* S diffusion along the Σ11 (113)[1-10] symmetric tilt grain boundary in fcc Cu: GGA-PBEsol (remark: the same calculation in r2SCAN missed its lab check) energy change on segregation from the lowest-energy site in bulk Cu (negative if energetically favourable) -0.34 eV